Computed values

trigonal indium gallium aluminum phosphide In₂GaAlP₄ (P3m1), at 8 GPa by DFT-r2SCAN → volume 21.1 Å³/atom